Simulation summary

thorium tantalum oxide ThTa₂O₇ (space group C2/m, #12), (100) facet by r2SCAN+rVV10 -> surface formation energy 1.14 J/m2
calcium ferrite (CaFe₂O₄), (410) facet by r²SCAN -> surface formation energy 1.13 J/m2